Computed values

* NiSr2BaO4 [#15]: DFT-PBEsol effective mass of electrons 2.04 mₑ
* SrN3Br [#11]: BEEF-vdW effective mass of electrons 1.34 mₑ
* AgAlSe2O8 [C2/m]: TASK effective mass of electrons 0.58 mₑ
* Cu2ScLaO2Te2 [#99]: DFT-PBEsol effective mass of electrons 0.88 mₑ
* ordered In0.25Ga0.25Al0.5Sb [#25]: vdW-DF-cx (remark: doubtful) effective mass of electrons 0.12 mₑ
* ZnGePSb [#9]: DFT (r2SCAN) (remark: doubtful) effective mass of electrons 0.17 mₑ
* ordered Cd0.2Zn0.8S0.2Se0.8 [#119]: DFT-PBEsol effective mass of electrons 0.10 mₑ
* TiCdAg2Te4 [#121]: revTPSS (remark: doubtful) effective mass of electrons 0.85 mₑ
* InLuO2F2 [#7]: DFT (r2SCAN) effective mass of electrons 0.38 mₑ
* GaB4As4Sb [#44]: HISS effective mass of electrons 0.30 mₑ
* ordered Hg0.2Zn0.8S [#119]: DFT (r2SCAN) effective mass of electrons 0.18 mₑ
* CuAgBa2Sb2 [#187]: TASK effective mass of electrons 0.38 mₑ